DFT results

Task: estimate the PET-OMAD-S (machine-learned potential) result for CrTi2 (Cmcm) (at a pressure of 2 GPa).
Answer: atomic volume 14.3 Å3/atom

Task: estimate the r2SCAN+rVV10 result for Ba2NbO4 (I4/mmm).
Answer: atomic volume 15.9 Å3/atom